DFT results

Q: What does DFT-LDA give for layered hexagonal (held flat) AlN with Zn on 8.33% of the cation sites and Si on 8.33% of the cation sites (clamped to the wurtzite phase's (0001) plane at -3% biaxial strain, one quasi-random Al40Zn4Si4N48 cell) (remark: not checked against measurements)?
A: The relative energy (wurtzite film = 0) is 672.0 meV per formula unit.